Computed values

crystal  symmetry  system  functional  remark  me* [mₑ]
S3 Sb1 Sc1  P2₁/m  -  r²SCAN+D3(BJ)  -  0.73
zircon-type ScVO₄  I4₁/amd  -  LDA+U  -  1.09
Al1 As1 In3 Sb3  Cm  -  DFT-r2SCAN  -  0.03
Ni1 O2  R3̄m  2D sheet, 4 layers thick  LAK  -  0.81
Al1 Ga1 Se3  R3c  -  DFT-r2SCAN  -  0.08
Hg1 K1 Te1 Tl1  F4̄3m  -  TASK  -  0.38
corundum-type Mg₄Nb₂O₉  -  -  DFT-r2SCAN  -  1.47
LiH2N  C2/c  sheet, 3 layers  HSE06+D3  -  0.64
Cu1 Mo1 O8 W1 Y1  P1  -  mBJ  -  2.30
Ba1 Br1 F1 N2 Sr3  P2/m  -  DFT-PBEsol  doubtful  0.57
Cd1 Nb1 O6 V1  Amm2  -  SCAN  -  2.37
H6 Sr1 Te1  C2/m  -  DFT-PBEsol  doubtful  0.27
Br6 Cs2 K1 Mo1  Fm3̄m  -  optPBE-vdW  doubtful  1.92
S3 Sr1  P4̄2₁m  -  r²SCAN+D4  -  0.62
Cr1 I1 Se1  P2₁/m  2D sheet, 2 layers thick  DFT (LDA)  doubtful  0.46
Ca1 S5 Sn2  Pmmn  2D sheet, 1L nanosheet  HSE06+D3(BJ)  -  0.31